Formula; Symmetry; Theory; Spin splitting ΔEVB [meV]; Valence-band spin-splitting coefficient α [eV Å]; Magnitude of the conduction-band spin splitting [meV]; k-linear conduction-band spin-splitting coefficient [eV Å]
orthorhombic BaSnS3; Cmcm, orthorhombic; r2SCAN+SOC; 0.00; 0.00; 0.00; 0.00